Computed values

## Ge3Si [P-4m2, No. 115], vacancy-mediated Ge self-diffusion, path: the easiest
HSE06 on a learned potential's paths results
migration energy barrier: 0.36 eV